Simulation summary

| compound | system | method | remark | result |
|---|---|---|---|---|
| a 6-layer stack of MoS2 in AbA BcB CaC AbA BcB AbA stacking | sites lettered from the bottom, anions in capitals | HSE06 on r2SCAN+rVV10 geometries | not checked against measurements | valence band maximum relative to the vacuum above (at Γ) -5.746 eV; share of the valence band maximum on layer 1 from the bottom 0.00 %; share of the valence band maximum on layer 2 from the bottom 3 %; share of the valence band maximum on layer 3 from the bottom 15 %; share of the valence band maximum on layer 4 from the bottom 36 %; share of the valence band maximum on layer 5 from the bottom 37 % |
| bilayer of BiTeBr (Te-Bi-Br from the bottom) in AbC AbC stacking | site order: bottom to top, uppercase = anion | LDA | not checked against measurements | valence band maximum relative to the vacuum above -6.556 eV; conduction band minimum relative to the vacuum above -5.549 eV |
| a 6-layer stack of WSe2 in AbA CaC AbA CaC AbA BcB stacking | sites lettered from the bottom, anions in capitals | optB86b-vdW | not checked against measurements | valence band maximum relative to the vacuum above -5.109 eV; conduction band minimum relative to the vacuum above -4.048 eV |
| monolayer GaSe-type InS on a polar monolayer of α-In2Se3-type Ga2Se3 | 1×1 on 1×1 cells, the polar layer strained to fit, the polar layer's dipole towards GaSe-type InS, which lies on its fourfold side | HSE06 on r2SCAN+rVV10 geometries | not checked against measurements | valence band maximum relative to the vacuum above (at 0.33 of the way from Γ to M) -5.534 eV; share of the valence band maximum on layer 1 from the bottom 100 %; share of the valence band maximum on layer 2 from the bottom 0.00 %; conduction band minimum relative to the vacuum above (at Γ) -4.269 eV; share of the conduction band minimum on layer 1 from the bottom 24 %; share of the conduction band minimum on layer 2 from the bottom 76 % |
| bilayer of GaSe-type GaInS2 (S-In-Ga-S from the bottom) on HfSe2 in AbC AbbA stacking | stacking sequence read from the bottom up, capital letters denote anions, lattice-matched by strain | rev-vdW-DF2 | not checked against measurements | valence band maximum relative to the vacuum above -5.368 eV; conduction band minimum relative to the vacuum above -4.881 eV |
| a CuInP2S6-type monolayer of CuYP2S6 | relaxed from a polar start, dipole pointing up | HSE06 on r2SCAN+rVV10 geometries | not checked against measurements; another form is lower than the polar one | valence band maximum relative to the vacuum above (at Γ) -6.827 eV; conduction band minimum relative to the vacuum above (at K) -3.670 eV |
| HfSe2/Al2Se3 heterobilayer with polar α-In2Se3-type Al2Se3 | 1×1 on 1×1 unit cells, mismatch taken up by the polar layer, its dipole directed away from HfSe2, which is on the side with sixfold coordination | optB86b-vdW | not checked against measurements | valence band maximum relative to the vacuum above -5.633 eV; conduction band minimum relative to the vacuum above -5.175 eV |
| bilayer of GaSe-type Ga2SSe (Se-Ga-Ga-S from the bottom) on ZrS2 in AbC AbbA stacking | stacking sequence read from the bottom up, capital letters denote anions, lattice-matched by strain | rev-vdW-DF2 | not checked against measurements | valence band maximum relative to the vacuum above -6.239 eV; conduction band minimum relative to the vacuum above -5.637 eV |
| heterostructure of monolayer HfSe2 on polar monolayer CuBiP2Se6 | √3×√3/1×1 supercell, twist angle 30°, polar layer strained to match, its polarization pointing away from HfSe2, which is on its Cu-free side | rev-vdW-DF2 | not checked against measurements | valence band maximum relative to the vacuum above -5.690 eV; conduction band minimum relative to the vacuum above -5.167 eV |
| 2L WSSe (SeWS–SWSe, AbA BcB stacking) | strain: +4% biaxial, stacking order: bottom → top, anions: uppercase | rev-vdW-DF2 | not checked against measurements | valence band maximum relative to the vacuum above -4.647 eV; conduction band minimum relative to the vacuum above -4.257 eV |
| a parallel bilayer of MgCl2 on GaS in AbbA BcA stacking | sites lettered from the bottom, anions in capitals, strained to a common lattice | optB86b-vdW | not checked against measurements | valence band maximum relative to the vacuum above -6.266 eV; conduction band minimum relative to the vacuum above -3.795 eV |
| PtSSe(Se-Pt-S)/HfS2 in AbC AbC stacking, PtSSe on top and its atoms listed from the bottom | stacking sequence read from the bottom up, capital letters denote anions, lattice-matched by strain | r2SCAN+rVV10 | not checked against measurements | valence band maximum relative to the vacuum above (at 0.41 of the way from Γ to K) -6.664 eV; share of the valence band maximum on layer 1 from the bottom 2 %; share of the valence band maximum on layer 2 from the bottom 98 %; conduction band minimum relative to the vacuum above (at M) -5.883 eV; share of the conduction band minimum on layer 1 from the bottom 99 %; share of the conduction band minimum on layer 2 from the bottom 1 % |
| heterostructure of monolayer PtSe2 on polar monolayer CuBiP2S6 | √3×√3-on-1×1 heterostructure, rotation angle θ = 30°, misfit strain in the polar layer, which is polarized toward the PtSe2 on its Cu-containing side | rev-vdW-DF2 | not checked against measurements | valence band maximum relative to the vacuum above -5.695 eV; conduction band minimum relative to the vacuum above -4.548 eV |
| vdW bilayer of In2S3 with α-In2Se3-type layers stacked AbBcA BaCcB and their four-coordinate sides pointing away from each other | strain: -4% biaxial, stacking order: bottom → top, anions: uppercase | HSE06 on r2SCAN+rVV10 geometries | not checked against measurements; a layer's own planes slip at some shifts, so it may keep its form only by symmetry | valence band maximum relative to the vacuum above (at Γ) -5.678 eV; share of the valence band maximum on layer 1 from the bottom 50 %; share of the valence band maximum on layer 2 from the bottom 50 %; conduction band minimum relative to the vacuum above (at Γ) -3.731 eV; share of the conduction band minimum on layer 1 from the bottom 50 %; share of the conduction band minimum on layer 2 from the bottom 50 % |
| heterostructure of monolayer ZrSe2 on polar monolayer CuBiP2Se6 | √3×√3-on-1×1 heterostructure, rotation angle θ = 30°, misfit strain in the polar layer, which is polarized toward the ZrSe2 on its Cu-containing side | HSE06 on r2SCAN+rVV10 geometries | not checked against measurements | valence band maximum relative to the vacuum above (at 0.50 of the way from Γ to M in the supercell's folded zone) -6.100 eV; share of the valence band maximum on layer 1 from the bottom 97 %; share of the valence band maximum on layer 2 from the bottom 3 %; conduction band minimum relative to the vacuum above (at M in the supercell's folded zone) -5.010 eV; share of the conduction band minimum on layer 1 from the bottom 1 %; share of the conduction band minimum on layer 2 from the bottom 99 % |
| two-dimensional SiSe monolayer with the SnS-type lattice | after relaxation of an initially polar structure | PBEsol | not checked against measurements; another form is lower than the polar one | valence band maximum relative to the vacuum above -3.895 eV; conduction band minimum relative to the vacuum above -3.549 eV |
| bilayer of WSiGeN4 (N-Si-N-W-N-Ge-N from the bottom) in AbBcBbA CbBaBbC stacking | site order: bottom to top, uppercase = anion | rev-vdW-DF2 with spin-orbit coupling | not checked against measurements | valence band maximum relative to the vacuum above (at 0.03 of the way from Γ to K) -5.733 eV; share of the valence band maximum on layer 1 from the bottom 2 %; share of the valence band maximum on layer 2 from the bottom 98 %; conduction band minimum relative to the vacuum above (at K) -4.571 eV; share of the conduction band minimum on layer 1 from the bottom 100 %; share of the conduction band minimum on layer 2 from the bottom 0.00 % |
| bilayer of GaSe-type Ga2SeTe (Se-Ga-Ga-Te from the bottom) on SnSe2 in AbC BaaB stacking | stacking sequence read from the bottom up, capital letters denote anions, lattice-matched by strain | rev-vdW-DF2 | not checked against measurements; rough, as the gap is nearly or fully closed | valence band maximum relative to the vacuum above -5.089 eV; conduction band minimum relative to the vacuum above -5.069 eV |
| antiparallel bilayer of H-WTe2 on GaS in AbbA BaB stacking | stacking sequence read from the bottom up, capital letters denote anions, lattice-matched by strain | optB86b-vdW | not checked against measurements | valence band maximum relative to the vacuum above -4.912 eV; conduction band minimum relative to the vacuum above -3.889 eV |
| an antiparallel bilayer of CdI2-type ZnCl2 on GaS in AbbA BaC stacking | sites lettered from the bottom, anions in capitals, strained to a common lattice | rev-vdW-DF2 | not checked against measurements | valence band maximum relative to the vacuum above -6.369 eV; conduction band minimum relative to the vacuum above -3.885 eV |
| WS2 (6 layers) in stacking configuration AbA→BcB→CaC→AbA→BcB→AbA | site order: bottom to top, uppercase = anion | rev-vdW-DF2 | not checked against measurements | valence band maximum relative to the vacuum above -5.346 eV; conduction band minimum relative to the vacuum above -4.358 eV |
| 5-layer stack of H-MoTe2 in AbA BcB AbA CaC AbA stacking | site order: bottom to top, uppercase = anion | r2SCAN+rVV10 | not checked against measurements | valence band maximum relative to the vacuum above (at Γ) -4.973 eV; share of the valence band maximum on layer 1 from the bottom 12 %; share of the valence band maximum on layer 2 from the bottom 48 %; share of the valence band maximum on layer 3 from the bottom 33 %; share of the valence band maximum on layer 4 from the bottom 7 %; share of the valence band maximum on layer 5 from the bottom 1 % |